Simulation summary

Ca4Ta2O9 (P21/c), (001) surface, top layer a half layer of Ca, then O, from the bulk band edges by r²SCAN -> IP 4.32 eV
tellurium(IV) fluoride (P212121), (100) surface, top layer F, then F (out of TeF), F, Te (out of TeF), F and F, from the bulk band edges by r2SCAN+rVV10 -> IP 9.20 eV
CuZn2GaTe4 (I-42m), (110) surface, top layer Zn2Te2, then CuGaTe2, from the bulk band edges by r2SCAN+rVV10 -> IP 5.02 eV
Nb2Ir2InSb (I-42d), (110) surface, ending in Nb2Ir2InSb over Nb2Ir2InSb, from the bulk band edges by HSE -> IP 4.49 eV
BiVSbO6 (C2/c), (110) surface, top layer Bi2O4, then VSb, from the bulk band edges by HSE -> IP 5.73 eV
strontium tetrafluoroberyllate (P21/c), (11-1) surface, top layer F (out of 3 F), then 2 F (out of 3 F) and Sr, from the bulk band edges by r²SCAN -> IP 9.38 eV
CdZn3Se4 (Amm2), (001) surface, top layer a half layer of CdZn, then 2 Se, from the bulk band edges by HSE -> IP 5.81 eV
CaY2O4 (Pnma), (101) surface, top layer O (out of YO), then O, Y (out of YO) and Ca, from the bulk band edges by r²SCAN -> IP 5.93 eV
SrGa2Sb2O7 (R32), (01-12) surface, top layer a half layer of O, then Sb, from the bulk band edges by r²SCAN -> IP 6.28 eV
ThO2 (Fm-3m), (110) surface, ending in half a plane of ThO2 over ThO2, from the bulk band edges by HSE -> IP 6.16 eV
Cd4TeSe3 (Pmm2), (010) surface, top layer CdTe, then CdSe, from the bulk band edges by HSE -> IP 5.89 eV
lithium tetrabromogallate (P21/c), (13-3) surface, top layer 0.5 Br (out of LiGaBr4), then a half layer of LiGaBr4, LiGaBr3.5 (out of LiGaBr4) and LiGaBr4, from the bulk band edges by HSE -> IP 7.94 eV
Ge2TeSe (R-3m), (10-11) surface, top layer a half layer of Se, then Ge, from the bulk band edges by r²SCAN -> IP 4.38 eV
Mg3ZnO4 (Pmmm), (102) surface, top layer Mg3ZnO4, then Mg3ZnO4, from the bulk band edges by HSE -> IP 5.72 eV
ZnCoPdO4 (Imma), (011) surface, top layer a half layer of Pd, then Zn, from the bulk band edges by HSE -> IP 5.78 eV
BiSb3S6 (P21/m), (001) surface, top layer S, then S and Sb, from the bulk band edges by r2SCAN+rVV10 -> IP 6.09 eV
ilmenite magnesium metastannate, (0001) surface, top layer Mg, then 3 O, from the bulk band edges by r²SCAN -> IP 6.22 eV
HgZn3S4 (Pmn21), (010) surface, ending in Zn2S2 over S, from the bulk band edges by r²SCAN -> IP 6.20 eV
ScGaO3 (C2/c), (100) surface, top layer Ga, then O, from the bulk band edges by HSE -> IP 8.77 eV
RbVO2(SeO4)·3H2O (P21), (10-1) surface, top layer a half layer of Rb2O2, then H, from the bulk band edges by r²SCAN -> IP 7.09 eV
MgTi2O2(PO4)2 (P21/c), (100) surface, top layer a half layer of Mg, then O, from the bulk band edges by r²SCAN -> IP 8.61 eV
Tl3V5O14 (P31m), (10-10) surface, top layer O, then Tl, from the bulk band edges by r²SCAN -> IP 7.37 eV
FeSi-type osmium monosilicide (P213), (100) surface, top layer Os, then Si, from the bulk band edges by HSE -> IP 4.94 eV
CuNiF4 (P21/c), (100) surface, ending in F over Cu, from the bulk band edges by HSE -> IP 8.36 eV
Gd3RuO7 (Cmcm), (001) surface, top layer a half layer of O, then a half layer of GdRu, a half layer of O and Gd2O3, from the bulk band edges by r²SCAN -> IP 5.38 eV
actinium(III) chloride (P63/m), (10-10) surface, top layer Cl, then Cl and Ac, from the bulk band edges by HSE -> IP 8.70 eV
LaSiAs3 (Pna21), (100) surface, top layer 2 As, then Si, from the bulk band edges by r²SCAN -> IP 4.51 eV
Cu2Mn3O8 (C2/m), (110) surface, top layer O, then O and Cu, from the bulk band edges by HSE -> IP 8.01 eV
MgCdZn2S4 (I-42m), (001) surface, top layer a half layer of Zn, then 2 S, from the bulk band edges by r²SCAN -> IP 6.19 eV
PbSb2O6-type CaSb2O6 (P-31m), (10-10) surface, ending in half a plane of CaO2 over Sb, from the bulk band edges by HSE -> IP 8.45 eV
Ca3N2 (R-3c), (01-12) surface, ending in Ca over N, from the bulk band edges by HSE -> IP 3.41 eV
BaSnSiSe4 (P21/m), (10-1) surface, ending in Sn over Se, from the bulk band edges by r2SCAN+rVV10 -> IP 4.96 eV